Calculated properties

PBEsol+DMFT predicts that FeV2TeS5 (space group Cm) (on the lattice of FeNb2TeS5) has a largest lasting moment of a d shell in the paramagnet of 2.194 μB and a largest instantaneous moment of a d shell of 2.476 μB.
SevenNet-l3i5 (machine-learned potential) gives monoclinic H1 I1 O1 Sr1 (space group C2/m) (on the lattice of SrHOBr) a bulk modulus of 38 GPa.
GGA-PBEsol predicts that Fe6Ga2N (space group P4/mmm) has a density of states within about 0.2 eV of the Fermi level of 0.773 states/eV per atom, a spin polarisation near the Fermi level of -40.65 % and a largest spin moment on one atom of 2.247 μB.
r²SCAN gives tetragonal Au3 Hf1 Rh1 Ti1 (space group P4mm) a formation energy of -0.66 eV/atom.
TPSS gives SrBi2TiO6 (space group R3) (at 6 GPa) a calculated band gap of 2.88 eV.
r²SCAN predicts that Ca2MgRhO6 (space group R-3) (-3.6% biaxial strain in the (0001) plane) (remark: not the ground state; doubtful: the gap is so narrow that the bands may be crossed or inverted) has a calculated band gap of 0.02 eV.
PBEsol+DMFT gives rhombohedral C5 Ta1 Ti3 W1 (space group R3m) (on the lattice of ZrWTi3C5) a largest lasting moment of a d shell in the paramagnet of 0.047 μB, a largest instantaneous moment of a d shell of 1.503 μB and a mass enhancement of the quasiparticles of 1.038.
WC predicts that tetragonal Ag1 Cu5 Ti2 W2 (space group P4mm) has a net magnetic moment of 0.04 μB/atom.
GGA-PBEsol gives rhombohedral Ga2 N4 Sc1 Y1 (space group R3m) (on the lattice of YScIn2N4) (remark: doubtful: a control may not isolate what it is meant to, or may not be quite as described) a mean electron effective mass of 0.32 m_e.
GGA-PBEsol gives monoclinic As4 Hg2 Si1 Sn1 (space group C2) a lattice constant a of 8.480 Å, a lattice constant b of 11.58 Å, a lattice constant c of 5.996 Å, a density of 6.758 g/cm³ and a mean distance to the nearest neighbour of 2.476 Å.
vdW-DF2 predicts that orthorhombic Bi1 Sb1 Te1 (space group Pnma) has a mean electron effective mass of 0.27 m_e.
r²SCAN gives monoclinic Nb1 S4 Ti1 (space group C2/m) a formation energy of -1.17 eV/atom.